| compound | space group | case | functional | third-order anharmonic force in classically sampled thermal configurations as a percent of the harmonic force | percentage contribution of four-phonon processes to the scattering of heat-carrying phonons | percentage of κ_lat carried by phonon coherences |
|---|---|---|---|---|---|---|
| Sr2PN3 | Cmce | at 300 kelvin | r2SCAN | 14 | 5 | 4 |
| Sm3MnAlS7 | P6_3 | at 300 kelvin | r2SCAN | 18 | 4 | 12 |
| ScUS3 | Cmcm | at 300 kelvin | r2SCAN | 16 | 9 | 3 |
| ZnPdPt2O6 | Cmmm | at 600 kelvin | r2SCAN | 17 | 18 | 4 |